According to WC, tetragonal AgMgBa (space group I4/mmm, no. 139) has a density of states within about 0.2 eV of the Fermi level of 0.736 states/eV per atom.